Cs5As2Br2 in Cmce; r2SCAN+rVV10; conduction-band effective mass 2.30 m_0
Ca8N4Se in F-43m; DFT (r2SCAN); conduction-band effective mass 1.70 m_0
CsMnIn2Cl5 in I4/mcm; r2SCAN+U+rVV10; conduction-band effective mass 0.78 m_0
Cs3OAt in P63/mmc; r2SCAN+rVV10; conduction-band effective mass 0.32 m_0